{"compound": "Ni2Al3", "space_group": "P-3m1", "system": "Ca migration by the vacancy mechanism, on Ni's site, paired with a vacancy of Ni", "method": "PBEsol on r2SCAN geometries", "remark": "not checked against measurements; the host rearranges differently round the pair and the lone vacancy; in the lowest pair an atom of Al has filled the Ni vacancy and left its own site empty", "solute–vacancy binding energy (positive = attractive) [eV]": 2.47}
{"compound": "VN", "space_group": "P-6m2, #187", "system": "vacancy-assisted Si migration, on the N sublattice, in a pair with one N vacancy", "method": "RPBE on r2SCAN geometries", "remark": "not checked against measurements; a structure wasn't relaxed in its final electronic state", "solute–vacancy binding energy (positive = attractive) [eV]": 0.49}
{"compound": "Ni2Si", "space_group": "Pnma, #62", "system": "vacancy-assisted Pt migration, at a Ni lattice site with a paired Ni vacancy, cell axes ordered b < a < c", "method": "r²SCAN", "remark": "not checked against measurements", "solute–vacancy binding energy (positive = attractive) [eV]": 0.27}
{"compound": "MoSi2", "space_group": "I4/mmm", "system": "In migration by the vacancy mechanism, on Si's site, paired with a vacancy of Si", "method": "RPBE on r2SCAN geometries", "remark": "not checked against measurements; may not be converged with the cell's size", "solute–vacancy binding energy (positive = attractive) [eV]": 0.26}